GaCr3TiSe8 [R3m], at 300 K
functional: r2SCAN
100 × F_cubic/F_harmonic at classical thermal displacements: 17
percentage share of four-phonon interactions in the scattering of heat-conducting phonons: 3
Wigner coherence term as a percentage of total κL: 1

Na2AgF4 [P21/c], at 300 K
functional: r2SCAN
100 × F_cubic/F_harmonic at classical thermal displacements: 26
percentage share of four-phonon interactions in the scattering of heat-conducting phonons: 14
Wigner coherence term as a percentage of total κL: 15

PbFCl-type NdOCl, at 600 K
functional: r2SCAN
100 × F_cubic/F_harmonic at classical thermal displacements: 20
percentage share of four-phonon interactions in the scattering of heat-conducting phonons: 16
Wigner coherence term as a percentage of total κL: 7

BaGe4O9 [P321], at 300 K
functional: r2SCAN
100 × F_cubic/F_harmonic at classical thermal displacements: 14
percentage share of four-phonon interactions in the scattering of heat-conducting phonons: 9
Wigner coherence term as a percentage of total κL: 15

InSiSe3 [P-31m, no. 162], at 300 K
functional: r²SCAN+rVV10
100 × F_cubic/F_harmonic at classical thermal displacements: 17
percentage share of four-phonon interactions in the scattering of heat-conducting phonons: 5
Wigner coherence term as a percentage of total κL: 4

Hf2Te (hafnium telluride) [C2/m, no. 12], at 600 K
functional: r2SCAN
100 × F_cubic/F_harmonic at classical thermal displacements: 22
percentage share of four-phonon interactions in the scattering of heat-conducting phonons: 5
Wigner coherence term as a percentage of total κL: 9

BaCu(PO4)F [P212121, no. 19], at 600 K
functional: r2SCAN
100 × F_cubic/F_harmonic at classical thermal displacements: 20
percentage share of four-phonon interactions in the scattering of heat-conducting phonons: 18
Wigner coherence term as a percentage of total κL: 43

BaPt2S3 [P41212], at 300 K
functional: r2SCAN
100 × F_cubic/F_harmonic at classical thermal displacements: 16
percentage share of four-phonon interactions in the scattering of heat-conducting phonons: 11
Wigner coherence term as a percentage of total κL: 17

BaDy2PdO5 [P4/mbm], at 600 K
functional: r2SCAN
100 × F_cubic/F_harmonic at classical thermal displacements: 21
percentage share of four-phonon interactions in the scattering of heat-conducting phonons: 15
Wigner coherence term as a percentage of total κL: 31

Gd2MoO6 [I41/acd], at 300 K
functional: r2SCAN
100 × F_cubic/F_harmonic at classical thermal displacements: 14
percentage share of four-phonon interactions in the scattering of heat-conducting phonons: 9
Wigner coherence term as a percentage of total κL: 21

SrCa5Se6 (strontium calcium selenide) [C2/m, no. 12], at 300 K
functional: r²SCAN+rVV10
100 × F_cubic/F_harmonic at classical thermal displacements: 18
percentage share of four-phonon interactions in the scattering of heat-conducting phonons: 9

Ga2TaSbO8 [Cmmm, no. 65], at 600 K
functional: r2SCAN
100 × F_cubic/F_harmonic at classical thermal displacements: 19
percentage share of four-phonon interactions in the scattering of heat-conducting phonons: 14
Wigner coherence term as a percentage of total κL: 12

TiOCl [Pmmn], at 300 K
functional: r²SCAN+U+rVV10
100 × F_cubic/F_harmonic at classical thermal displacements: 17
percentage share of four-phonon interactions in the scattering of heat-conducting phonons: 19
Wigner coherence term as a percentage of total κL: 2

intermetallic Zr2Ni2InBi [I-42d, no. 122], at 300 K
functional: r2SCAN
100 × F_cubic/F_harmonic at classical thermal displacements: 13
percentage share of four-phonon interactions in the scattering of heat-conducting phonons: 3
Wigner coherence term as a percentage of total κL: 2

MgCd3O4 (magnesium cadmium oxide) [P-43m, no. 215], at 300 K
functional: r2SCAN
100 × F_cubic/F_harmonic at classical thermal displacements: 23
percentage share of four-phonon interactions in the scattering of heat-conducting phonons: 13
Wigner coherence term as a percentage of total κL: 2

MnGa2AlS6 (manganese gallium aluminum sulfide) [C2/c, no. 15], at 300 K
functional: r2SCAN
100 × F_cubic/F_harmonic at classical thermal displacements: 18
percentage share of four-phonon interactions in the scattering of heat-conducting phonons: 11
Wigner coherence term as a percentage of total κL: 7

SrMn2(P2O7)2 [P-1, no. 2], at 300 K
functional: r²SCAN+U
100 × F_cubic/F_harmonic at classical thermal displacements: 14
percentage share of four-phonon interactions in the scattering of heat-conducting phonons: 19
Wigner coherence term as a percentage of total κL: 15

W3MoSe4S4 [P3m1, no. 156], at 300 K
functional: r²SCAN+rVV10
100 × F_cubic/F_harmonic at classical thermal displacements: 12
percentage share of four-phonon interactions in the scattering of heat-conducting phonons: 3
Wigner coherence term as a percentage of total κL: 0.00

wulfenite (PbMoO4) [I41/a], at 300 K
functional: r2SCAN
100 × F_cubic/F_harmonic at classical thermal displacements: 14
percentage share of four-phonon interactions in the scattering of heat-conducting phonons: 16
Wigner coherence term as a percentage of total κL: 24

delta-WO3, at 600 K
functional: r2SCAN
100 × F_cubic/F_harmonic at classical thermal displacements: 18
percentage share of four-phonon interactions in the scattering of heat-conducting phonons: 13
Wigner coherence term as a percentage of total κL: 26

BaTm2Se4 (barium thulium selenide) [Pnma, no. 62], at 300 K
functional: r²SCAN+rVV10
100 × F_cubic/F_harmonic at classical thermal displacements: 18
percentage share of four-phonon interactions in the scattering of heat-conducting phonons: 5
Wigner coherence term as a percentage of total κL: 6

CmHCl2 [R3m], at 300 K
functional: r²SCAN+rVV10
100 × F_cubic/F_harmonic at classical thermal displacements: 18
percentage share of four-phonon interactions in the scattering of heat-conducting phonons: 5
Wigner coherence term as a percentage of total κL: 0.00

NbPtGa [F-43m], at 300 K
functional: r2SCAN
100 × F_cubic/F_harmonic at classical thermal displacements: 13
percentage share of four-phonon interactions in the scattering of heat-conducting phonons: 5
Wigner coherence term as a percentage of total κL: 1

RhBr3 (rhodium bromide) [C2/m, no. 12], at 300 K
functional: r²SCAN+rVV10
100 × F_cubic/F_harmonic at classical thermal displacements: 17
percentage share of four-phonon interactions in the scattering of heat-conducting phonons: 7
Wigner coherence term as a percentage of total κL: 1

InTaO4 (indium tantalum oxide) [Pnc2, no. 30], at 300 K
functional: r2SCAN
100 × F_cubic/F_harmonic at classical thermal displacements: 14
percentage share of four-phonon interactions in the scattering of heat-conducting phonons: 3
Wigner coherence term as a percentage of total κL: 3

Cd2Sb2O7 [Fd-3m], at 600 K
functional: r2SCAN
100 × F_cubic/F_harmonic at classical thermal displacements: 19
percentage share of four-phonon interactions in the scattering of heat-conducting phonons: 20
Wigner coherence term as a percentage of total κL: 21

Co7NiSi16 (cobalt nickel silicide) [Fm-3m, no. 225], at 600 K
functional: r2SCAN
100 × F_cubic/F_harmonic at classical thermal displacements: 22
percentage share of four-phonon interactions in the scattering of heat-conducting phonons: 9

Ba3MgRh2O9 (barium magnesium rhodium oxide) [P63/mmc, no. 194], at 600 K
functional: r2SCAN
100 × F_cubic/F_harmonic at classical thermal displacements: 23
percentage share of four-phonon interactions in the scattering of heat-conducting phonons: 13
Wigner coherence term as a percentage of total κL: 20

YPSe3S [P-1], at 600 K
functional: r²SCAN+rVV10
100 × F_cubic/F_harmonic at classical thermal displacements: 24
percentage share of four-phonon interactions in the scattering of heat-conducting phonons: 13
Wigner coherence term as a percentage of total κL: 13

Cu2ZnO4 (copper zinc oxide) [I41/a, no. 88], at 600 K
functional: r2SCAN
100 × F_cubic/F_harmonic at classical thermal displacements: 23
percentage share of four-phonon interactions in the scattering of heat-conducting phonons: 12
Wigner coherence term as a percentage of total κL: 13

MnGaIrO6 [C2/c], at 600 K
functional: r²SCAN+U
100 × F_cubic/F_harmonic at classical thermal displacements: 21
percentage share of four-phonon interactions in the scattering of heat-conducting phonons: 7
Wigner coherence term as a percentage of total κL: 10

Cu3B7O13Br [F-43c, no. 219], at 300 K
functional: r2SCAN
100 × F_cubic/F_harmonic at classical thermal displacements: 10
percentage share of four-phonon interactions in the scattering of heat-conducting phonons: 9
Wigner coherence term as a percentage of total κL: 42